## Li2BC [No. 166]
r2SCAN results
total magnetic moment per atom: 0.0 μB/atom

## OsBeGe [No. 129]
r2SCAN results
total magnetic moment per atom: 0.0 μB/atom